First-principles data

Q: What does GGA-PBEsol give for the band of the Si-O stretch of OH bonded to Si (mixed with the motion of the slab's own bonds; the higher in wavenumber of 2 such; 2 modes per cell) at the reacting site after the step O-SiMe3* + ZrCl4 → O-ZrCl3* + SiMe3Cl (earlier: SiMe3(NMe2) binds at O-H and loses NMe2 as HNMe2) on α-cristobalite SiO$_2$(101) surface with 4.9 single silanol groups per nm² (1.6 nm² supercell) (remark: the product may have lower forms)?
A: The avg. bond length (stretching bonds) is 1.623 Å.